At the r²SCAN molecular dynamics level, the recoil ejection of F from the surface of initially clean Mo(100) with 10.1 F atoms added per nm² (topmost F, bonded to 2 Mo atoms of the slab, initial velocity along the outward normal, 0.79 nm² supercell, T = 0 K) (remark: this method missed its lab check on differences between elements' cohesive energies; the fragment may still share charge with the slab where its flight was stopped; from the kinematics of one elastic head-on hit from behind, so not a sputtering threshold) shows a lowest helium ion kinetic energy that can impart the threshold recoil of 9.91 eV, a lowest neon ion kinetic energy that can impart the threshold recoil of 5.70 eV, a lowest argon ion kinetic energy that can impart the threshold recoil of 6.52 eV, a lowest krypton ion kinetic energy that can impart the threshold recoil of 9.46 eV, a lowest xenon ion kinetic energy that can impart the threshold recoil of 12.9 eV and an electron energy at which the maximum energy transfer T_max equals the threshold recoil energy of 47.2 keV.
According to r²SCAN molecular dynamics, the recoil ejection of H from the surface of Ge(100)-(2×1) with one OH and one H on each dimer, all OH on the same side of the dimer row (topmost H, bonded to 1 surface O atom, initial velocity along the outward normal, 1.28 nm² supercell, T = 0 K) (remark: this method missed its lab check on differences between elements' cohesive energies; from the kinematics of one elastic head-on hit from behind, so not a sputtering threshold) has a lowest helium ion kinetic energy that can impart the threshold recoil of 8.58 eV, a lowest neon ion kinetic energy that can impart the threshold recoil of 30.4 eV, a lowest argon ion kinetic energy that can impart the threshold recoil of 57.4 eV, a lowest krypton ion kinetic energy that can impart the threshold recoil of 117 eV, a lowest xenon ion kinetic energy that can impart the threshold recoil of 182 eV and an electron energy at which the maximum energy transfer T_max equals the threshold recoil energy of 2.53 keV.